Computed values

compound	method	remark	activation energy for diffusion along [-12-1-3] (including any defect formation energy) [eV]	activation energy including any defect formation (in the plane, perpendicular to [-12-1-3]) [eV]	minimum activation energy over directions, referenced to bulk diffusion [eV]	activation energy of the triple product sδD_gb minus that of bulk diffusion (easiest direction) [eV]
Ti diffusion along the (21-31) twin boundary in hcp Ru	RPBE	the same calculation in r2SCAN missed its lab check; may depend on the cell's width	2.60	2.78	-2.13	-2.61